First-principles data

* LaRh2NiB (space group P4/mmm, No. 123): MACE-MPA-0 (machine-learned potential) (remark: without LO-TO splitting) top zone-centre optical mode 430 cm-1